First-principles data

galenobismutite (PbBi2S4) by HSE06 -> calculated bandgap energy 1.53 eV
Zr2PdSb3 [P-4m2] by LDA -> cell volume per atom 21.3 Å³/atom